trigonal SrMg5Bi4 [P-3m1], La on the Sr site (LaSr), sublattice concentration 1/4 | HSE06 | calculated HOMO-LUMO gap: 0.000 eV